| Crystal | Space group | System | Functional | Result | measured |
|---|---|---|---|---|---|
| monoclinic ordered Hf$_{0.5}$Ti$_{0.5}$O$_{2}$ | C2/m | (100)-oriented surface, slab thickness = 10.0 Å | PBEsol | calculated band gap 2.03 eV | Hf0.5Ti0.5O2 (orthorhombic, Pbcn): optical gap 3.42 eV (film, as deposited, indirect allowed transition, XPS Hf:Ti 0.48:0.52, optical absorption) |
| bct elemental tin | I4/mmm | (110)-oriented surface, slab thickness = 20.1 Å | PBE | mean NN distance 3.257 Å; slab thickness between the outermost nuclei 17.25 Å; minimum nearest-neighbour distance 3.224 Å | - |